a-Si0.66Ca0.18B0.16O0.52N0.813
functional: r2SCAN
remark: a learned potential made the glass
static dielectric constant: 7.67